Tm7P3S6 in No. 162, gap: HSE06, wavelength: 589, thickness: 500 by r2SCAN+rVV10 (remark: 4f levels left out) => computed Kane energy of the transition across the least direct gap 2.44 eV
2H-GaAs, gap: HSE06, wavelength: 589, thickness: 500 by r²SCAN => computed Kane energy of the transition across the least direct gap 10.92 eV
LiPa3O8 in Pm-3m, gap: HSE06, wavelength: 589, thickness: 500 by r²SCAN => computed Kane energy of the transition across the least direct gap 0.00 eV
silver vanadium tungsten oxide AgVWO6 in No. 2, gap: HSE06, wavelength: 380, thickness: 500 by r²SCAN => computed Kane energy of the transition across the least direct gap 0.01 eV
aluminum titanium iridium oxide Al15Ti8IrO40 in No. 1, gap: HSE06, wavelength: 589, thickness: 500 by r²SCAN => computed Kane energy of the transition across the least direct gap 0.00 eV
ThTaMoO6 in Pna21, gap: HSE06, wavelength: 589, thickness: 500 by r2SCAN+U+rVV10 => computed Kane energy of the transition across the least direct gap 0.10 eV
lanthanum yttrium oxide LaYO3 in No. 148, gap: HSE06, wavelength: 589, thickness: 500 by r²SCAN => computed Kane energy of the transition across the least direct gap 0.20 eV
Na4Ga3Ge3O12(OH) in No. 161, gap: HSE06, wavelength: 589, thickness: 500 by r²SCAN => computed Kane energy of the transition across the least direct gap 0.59 eV